DFT results

Within r²SCAN, the S-C pair (S_As–C_As) in zinc-blende gallium arsenide (q = 0, point group Cs) is found to have an average C–Ga bond length (4 bonds of the defect C, 64-site supercell, single k-point) of 2.054 Å, an average S–Ga bond length (3 bonds of the defect S, 64-site supercell, single k-point) of 2.463 Å and a total spin moment m_spin of 0 μB.